Q: What does r2SCAN give for an O atom (bonded to 2 In and 2 Zn; 2.63 Å from the defect) at an O vacancy holding one H (charge -1; as H on metal; the missing O was bonded to 3 In and 1 Zn; nearest metals In at 2.0 Å, In at 2.1 Å, Zn at 2.3 Å, In at 2.5 Å and Zn at 3.3 Å) in amorphous indium gallium zinc oxide with an atomic ratio of In:Ga:Zn = 2:1:1 (remark: such values missed their lab check; a learned potential made the glass; it may ionize in a larger cell; metals trap two of the electrons, and in HSE06 such forms are almost never as stable as charge +1; includes a lasting rearrangement of the glass)?
A: The nuclear quadrupole coupling constant C_Q of ¹⁷O is -1.55 MHz and the ηQ is 0.81.

Task: estimate the r²SCAN+rVV10 result for an unsupported (110) nanosheet comprising 6 cationic layers of t-Hf0.5Zr0.5O2 (P42/nmc) (indexed on a 3.6 × 3.6 × 5.2 Å cell, Hf and Zr in alternate planes, at +1.5% biaxial strain, bare, held to its symmetry) (remark: not checked against measurements; keeps its phase only while its symmetry is held; the k-mesh can miss a band edge).
Answer: ionisation potential averaged over the two faces 7.23 eV, Eea averaged over the two sides 3.59 eV and computed energy band gap (counting any surface states) 3.6 eV

Task: estimate the HSE06-D3(BJ)//r²SCAN+rVV10 result for the reaction Al* + 3 F* + 2 PMe3(g) → Al vacancy + AlF3(PMe3)2(g) at a top Al atom (originally bonded to 5 F) on fivefold-coordinated site on the α-AlF3 (01-12) surface (1.92 nm² supercell) (remark: not checked against measurements).
Answer: overall ΔE per removed atom 2.93 eV

Task: estimate the rev-vdW-DF2 result for an ordered monolayer of the carboxylic acid C7HF5O2 (R-COOH → RCOO* + ½ H2, R = pentafluorophenyl) on pristine Cu(111) (2.6 molecules per square nanometre, with 1 in the computational cell) (remark: this kind of calculation missed its lab check; such changes were mostly too negative).
Answer: coating-induced work function change 0.24 eV

Q: What does LAK ΔSCF on r²SCAN geometries give for the O atom (of those within 4 Å) whose 1s level changes most at an O vacancy (charge +2) in a-InGaZnO4 (cooling rate 3 K/ps) (remark: not checked against measurements; a learned potential made the glass; some sites aren't minima in HSE06; some sites include a lasting rearrangement of the glass)?
A: The O 1s ΔBE spread (1σ over 28 sites) is 0.34 eV.

Task: estimate the r²SCAN-D4//ωB97X-D3(BJ) result for the gas-phase dissociation In(EtCp)Me → In(EtCp) + CH3 (remark: not checked against measurements).
Answer: BDE(0 K) 0.23 eV

Q: What does ωB97M-V//ωB97X-D3(BJ) give for the gas-phase dissociation SF3Br⁺ → SF2Br⁺ + F (remark: not checked against measurements)?
A: The D(0 K) is 2.11 eV.

Q: What does rev-vdW-DF2 give for *MoO2Cl2 + *SiCl3 → *MoO2Cl + *SiCl4 on Si-terminated Mo3Si(110)?
A: The dTS(Mo-Cl), breaking bond is 2.86 angstrom, the Cl-Si bond length in the transition state (forming bond) is 2.80 angstrom, the ν‡ (magnitude of the imaginary frequency, fixed slab) is 60 cm^-1, the q_ads(TS), net Bader charge is -1.53 e and the ZPE correction to Ea,fwd is -0.01 eV.

Task: estimate the r²SCAN-D4//ωB97X-D3(BJ) result for the gas-phase dissociative ionization e⁻ + Y(iPr-fmd) → Y⁺ + iPr-fmd + 2 e⁻ (iPr-fmd: N,N'-diisopropylformamidinato) (remark: not checked against measurements; a ground state's spin is unsure).
Answer: thermochemical threshold Eth(0 K) 10.48 eV

Task: estimate the PBEsol result for the RP-type layered perovskite Sr5Ti4O13 ((001) film at +2% biaxial strain, space group Cmc21, the ideal Ruddlesden-Popper cell's axes a ≤ b) (remark: not checked against measurements).
Answer: mean Ti polar displacement along the a axis 0.100 angstrom, average polar displacement of Ti along b 0.100 angstrom and site-averaged Ti polar displacement δc 0.000 angstrom

Q: What does HSE06 at r²SCAN's lattice give for a substitutional Si dopant complexed with a native C interstitial (Si_C–C_i) in cubic diamond (C) (charge -2, Cs symmetry, local vibrational mode: the highest of 2, mainly a stretch of C-C)?
A: The mode frequency (harmonic) is 1876 cm^-1.

Task: estimate the ωB97X-D3(BJ) result for gaseous Ru(acac)(cod)⁻ (singlet, anion of: (acetylacetonato)(1,5-cyclooctadiene)ruthenium).
Answer: charge on the Ru atom from Hirshfeld population analysis (HPA) 0.30 e, net Hirshfeld charge on the acetylacetonato ligand -0.45 e and Hirshfeld charge on the 1,5-cyclooctadiene ligand -0.85 e